Calculated properties

monoclinic CuFeS₄ (P2₁/c) by r2SCAN → maximum local moment m_max 0.35 Bohr magnetons, magnetisation μ0M 0.07 T, unsigned degree of spin polarisation at EF 42 %, energetic preference for ferromagnetism over the lowest-lying alternative ordering 11 meV per magnetic atom
Mn3TiO6 (R3) by r2SCAN+U → maximum local moment m_max 4.14 Bohr magnetons, magnetisation μ0M 0.00 T, energetic preference for ferromagnetism over the lowest-lying alternative ordering -22 meV per magnetic atom
hexagonal ThMn₂Co₃ (P6/mmm) by r2SCAN → maximum local moment m_max 3.17 Bohr magnetons, magnetisation μ0M 1.33 T, unsigned degree of spin polarisation at EF 66 %, energetic preference for ferromagnetism over the lowest-lying alternative ordering 54 meV per magnetic atom
rhombohedral FeAlO₂ (R3̄m) by r2SCAN+U → maximum local moment m_max 2.99 Bohr magnetons, magnetisation μ0M 0.87 T, unsigned degree of spin polarisation at EF 17 %, energetic preference for ferromagnetism over the lowest-lying alternative ordering 6 meV per magnetic atom